{"compound": "BaAuSn3", "space_group": "I4mm", "system": "In_{Au} center, on 1 of 5 sublattice sites", "method": "r²SCAN+SOC", "electronic density of states near the Fermi level (within about 0.4 eV) [states/eV per atom]": 0.317}